Computed values

r²SCAN run on Ti4MnRh5 in P4/mmm, tetragonal finished: Ti 3d PDOS per atom integrated over occupied states = 2.7, DOS-weighted average of E − EF over occupied Ti 3d states = -2.95 eV, Mn 3d PDOS per atom integrated over occupied states = 5.5, DOS-weighted average of E − EF over occupied Mn 3d states = -3.26 eV, Rh 4d PDOS per atom integrated over occupied states = 8.3, DOS-weighted average of E − EF over occupied Rh 4d states = -3.55 eV
r²SCAN run on SrPd2Sb in Pnma, orthorhombic finished: unscreened intraband plasma energy = 2.53 eV, lowest bare plasma energy over all polarisations = 2.08 eV, ħω of the lowest plasmon = 11.32 eV, solar absorptance at zero transmittance = 53 %, daylight transmittance of a 10 nm film = 25 %, width of the hyperbolic frequency range = 0.00 eV